r2SCAN meta-GGA gives Ru-site Pd (Pd_Ru) (site 3 of 4) in Ti₂NbRu₃ (space group P4/mmm, No. 123) (16.7% Pd substitution) a D(E) averaged from about 0.4 eV below to about 0.4 eV above EF of 0.832 states/eV per atom. r2SCAN meta-GGA predicts that PbSiCSn (space group C2) has a calculated band gap of 0.00 eV. DFT (PBEsol) predicts that Cu-site Fe (Fe_Cu) in AgCu₂PS₄ (space group Pmn2₁, No. 31) (on 1 of 8 sublattice sites) has a total magnetization of the cell of 3 μ_B and a largest atomic spin magnetic moment of 2.449 μ_B. HSE06@PBE predicts that SnGeSSe (space group P2₁/m, No. 11) has a calculated minimum vertical band gap of 1.536 eV. TASK predicts that NaBeP (space group P6̄m2, No. 187) has a calculated largest eigenvalue gap in the neighborhood of the Fermi level of 1.642 eV and a calculated energy gap between occupied and unoccupied states of 1.642 eV. MS2 gives the (010) surface plane of TlSbO₄ (space group Cmmm, No. 65) (thickness t = 10.8 Å) an E_vac − E_VBM of 7.46 eV. DFT (PBEsol) predicts that the (10-10) surface of BaIrO3 (space group P63mc) (9.9 Å film) has an E_surf of 0.48 J m-2. vdW-DF-cx gives the (010) surface plane of scandium sesquitelluride (space group Immm, No. 71) (thickness t = 17.3 Å) (remark: doubtful: it includes the strain energy of another functional's geometry) an E_surf of 0.46 J m-2. optB86b-vdW predicts that the (001) surface plane of MnZrS₃ (space group P2₁/m, No. 11) (thickness t = 14.4 Å) (remark: doubtful: it includes the strain energy of another functional's geometry) has an E_surf of 0.57 J m-2. EAM (force field) predicts that the (010) surface plane of Fe₅Ni (space group C2/m, No. 12) (thickness t = 3.6 Å) (remark: not the ground state) has an E_surf of 1.73 J m-2. HSE06 hybrid DFT gives Fe-site Cr (Cr_Fe) (site 1 of 2) in Cs₆Fe₂O₅ (space group Cm, No. 8) (on 1 of 4 sublattice sites) a total magnetization of the cell of 2 μ_B and a largest atomic spin magnetic moment of 3.356 μ_B. HSEsol predicts that a thin (110)-oriented layer of Nb₄Mo (thickness ≈ 10 Å, indexed as {310} in the underlying cubic cell, Ta substituted for the outermost Nb) has an electron work function of 3.90 eV.